Calculated properties

Q: What does RPBE on rescaled PBEsol geometries give for the Si solute atom at the (111) surface of copper (Cu) in Fm-3m (close-packed, square-faceted A steps separated by 12.4 Å terraces on unreconstructed vicinal (557), one Si for every 7.6 Å of step) (remark: not checked against measurements; sensitive to the k-mesh; the binding is too near zero to tell its sign)?
A: The step binding energy (most stable step site vs. most stable terrace site, positive if the step is favored) is -0.01 eV, the step energy change Δβ per unit length (Si moved from terrace to step) is 1 meV/Å, the base-10 logarithm of the occupation of the most favourable step site relative to the most favourable terrace site (dilute Boltzmann approximation, 25 °C) is -0.2, the base-10 logarithm of the occupation of the most favourable step site relative to the most favourable terrace site (dilute Boltzmann approximation, 200 °C) is -0.1 and the base-10 logarithm of the occupation of the most favourable step site relative to the most favourable terrace site (dilute Boltzmann approximation, 400 °C) is -0.1.